At the HSE06 level, monoclinic SrZn2F6 (C2/m, no. 12) ((001) plane strained biaxially by -1.2%) shows a computed Eg^dir of 7.311 eV.

At the BEEF-vdW level, cubic Sr4Zr3PbO12 (Im-3m, no. 229) (lattice parameters set to Ba4Zr3PbO12 values) shows a computed Eg^dir of 1.984 eV.